DFT results

PET-OMat-S (machine-learned potential) run on orthorhombic WMoSe4 (Pmma) (remark: doubtful: it includes the strain energy of another functional's geometry) finished: E_form = -0.6 eV per atom
GGA-PBE run on trigonal Sn2SiGe3 (P3m1), indium incorporated on the tin sublattice (In_Sn) (site 2 of 2), 25% In finished: DOS within ~0.4 eV of EF = 0.187 states/eV per atom
GGA-PBE run on tetragonal HfTiN2(110) (P4/mmm), 4.4 Å film (remark: doubtful: it includes the strain energy of another functional's geometry) finished: γ_surf = 1.4 J/m²
LDA run on rhombohedral Ag(10-11) (R-3m), 4.9 Å film finished: vacuum work function = 5.0 eV; vs lab value: Ag (Fm-3m): work function 4.74 eV
r²SCAN run on monoclinic ZrSnSi2O8 (Cm) (remark: doubtful: it includes the strain energy of another functional's geometry) finished: energy relative to the composition-weighted average of ZrSi3O8 and ZrSn3O8 in their Fmm2 forms = -9.229 meV atom⁻¹
GGA-PBE run on trigonal TiNbAlC (P-3m1), zirconium incorporated on the niobium sublattice (Zr_Nb), 12.5% Zr finished: DOS within ~0.4 eV of EF = 0.361 states/eV per atom
r²SCAN run on chalcopyrite ZnGeP2, neutral zinc-on-germanium antisite defect (Zn_Ge), 32-atom cell, from the pure elements finished: defect formation enthalpy ΔHf = 1.1 eV
GGA-PBE run on tetragonal Al2Ga3P5(100) (I-4m2), 5.8 Å film finished: γ_surf = 0.9 J/m²